Calculated properties

amorphous Al2O3 with 7.2 OH per 100 Å² of surface, tetrakis(ethylmethylamido)hafnium adsorbed, 2.22 nm² supercell by r2SCAN+rVV10 (remark: includes a surface proton's move; one patch of a glass that a learned potential made; the slab has a lower form) → shortest distance from the molecule's N to the surface's Al 2.02 Å, shortest distance from the molecule's N to the surface's H 1.87 Å, maximum adsorption-induced Hf–N bond stretching in the molecule 9 %, net QTAIM (Bader) charge of the adsorbed species 0.08 e